1. tetragonal diplatinum silicide, partner: GaN(10-10): GGA-PBEsol work of adhesion to GaN(10−10) (PBEsol) 1.69 J/m2, wetting ratio with the (10−10) surface of GaN calculated using the PBEsol functional 0.46, PBEsol interfacial energy with GaN(10−10) 1.93 J/m2